First-principles data

Compound	Theory	Remark	Result
Cmcm HfSi2(010) on Im-3m V(100), fit 4	r2SCAN+rVV10	-	work of separation 4.62 J/m²; shortest distance across 2.34 Å; contact potential 1.55 eV
tetragonal ditantalum boride (101) on top of face-centered cubic platinum(110), coincidence cell 4	r2SCAN+rVV10	-	work of separation 7.06 J/m²; shortest distance across 2.10 Å; contact potential -1.80 eV
orthorhombic disilicon dinitride oxide (110) on top of rhombohedral alumina(01-12)	r2SCAN+rVV10	-	work of separation 3.25 J/m²; shortest distance across 1.68 Å; interface dipole 0.815 eV
orthorhombic barium zinc oxysulfide (010) on top of cubic indium phosphide (100)	r2SCAN+rVV10	-	work of separation 0.473 J/m²; shortest distance across 2.66 Å; interface dipole -0.681 eV
cubic silicon(100) on top of tetragonal barium triselenide (001)	r2SCAN+rVV10	-	work of separation 1.14 J/m²; shortest distance across 2.33 Å; interface dipole -0.00391 eV
orthorhombic magnesium silicon nitride (010) on top of loellingite iron diarsenide (010)	r2SCAN+rVV10	-	work of separation 1.39 J/m²; shortest distance across 1.86 Å; interface dipole -1.08 eV
nickel monoaluminide (110)/Ti-terminated titanium aluminum carbide 312 (0001) interface	r2SCAN+rVV10	-	work of separation 4.10 J/m²; work of adhesion (at most twice the metal's surface energy) 4.00 J/m²; contact angle 0 degrees; spacing 2.31 Å
cubic gallium antimonide (110) on top of pyrochlore-type lanthanum zirconate (110)	r2SCAN+rVV10	-	work of separation 0.511 J/m²; shortest distance across 1.90 Å; interface dipole 1.31 eV
rhombohedral thallium bismuth sulfide (01-12) on top of rhombohedral antimony telluride (0001), coincidence cell 2	r2SCAN+rVV10	-	work of separation 0.339 J/m²; shortest distance across 3.54 Å; interface dipole 0.161 eV
cubic ceria(110) on top of trigonal silicon nitride (10-10)	r2SCAN+rVV10	-	work of separation 2.47 J/m²; shortest distance across 1.61 Å; interface dipole -2.23 eV
hexagonal tungsten carbide (10-11) on top of trigonal Ag2BaS2(0001)	r2SCAN+rVV10	this method failed a lab check: work of separation	work of separation 2.10 J/m²
indium monoselenide (0001) (P63/mmc) on top of cubic potassium hexachloroplatinate (111)	r2SCAN+rVV10	-	work of separation 0.241 J/m²; shortest distance across 3.39 Å; interface dipole 0.0975 eV
rhombohedral ZnPdF6(01-12) on top of rhombohedral IGZO(11-20)	r2SCAN+rVV10	-	work of separation 0.753 J/m²; shortest distance across 1.84 Å; interface dipole 1.42 eV
tetragonal tantalum phosphide (101) on top of orthorhombic Cu2SnTe3(121)	r2SCAN+rVV10	-	work of separation 1.66 J/m²; shortest distance across 2.34 Å; contact potential -0.247 eV
Fm-3m NbN(100) on Fm-3m TbAs(100)	r2SCAN+rVV10	-	work of separation 1.13 J/m²; shortest distance across 2.56 Å; contact potential -0.779 eV
rhombohedral RbSmS2(0001) on top of rhombohedral antimony telluride (0001)	r2SCAN+rVV10	-	work of separation 0.232 J/m²; shortest distance across 3.87 Å; interface dipole -1.94 eV